Computed values

Task: estimate the r2SCAN+rVV10 result for ZrWO4 in P2/c.
Answer: average volume per atom 12 Å³ per atom

Q: What does r2SCAN with spin-orbit coupling give for Sr3SbBO3 in P6_3/mmc, #194?
A: The r2SCAN Rashba fraction of the CBM spin texture is 0.00 % and the r2SCAN VBM valley splitting is 0.000 meV.

Task: estimate the r2SCAN+rVV10 result for the (10-10) surface of Ti3NbTl2C2 in P3m1.
Answer: E_surf 2.1 J/m^2

Q: What does DFT-HSE06 give for SrZrGe2O7 in P2_1/c, #14?
A: The calculated direct band gap is 5.76 eV.

Q: What does DFT-r2SCAN give for CsCl-type SmRh?
A: The rigidity modulus is 21 GPa and the elastic modulus is 60 GPa.

Q: What does DFT-r2SCAN give for the (101) surface of Al2SiSe in I-42d (remark: may be polar)?
A: The E_surf is 0.9 J/m^2.

Task: estimate the r2SCAN+rVV10 result for Cs2SiCl6 in Fm-3m, #225.
Answer: net magnetization 0.0 μB/atom

Task: estimate the r2SCAN+rVV10 result for a neutral Se vacancy in InGaTeSe in P-6m2 (Se-rich).
Answer: formation enthalpy 2.7 eV

Task: estimate the DFT-r2SCAN result for TiRh2Sn2(100) surface in Pmmn, #59.
Answer: E_surf 1.2 J/m^2

Task: estimate the DFT-r2SCAN result for a neutral carbon vacancy in Zr3Al3C5 in P6_3/mmc, #194.
Answer: total magnetic moment difference (cell with one vacancy minus perfect cell) 0.00 μB

Q: What does DFT-HSE06 give for Bi2Te2O7 in C2/m?
A: The calculated band gap Eg is 3.6 eV.

Task: estimate the DFT-r2SCAN result for Co8Ni in I4/mmm, #139.
Answer: heat of formation 0.0 eV atom⁻¹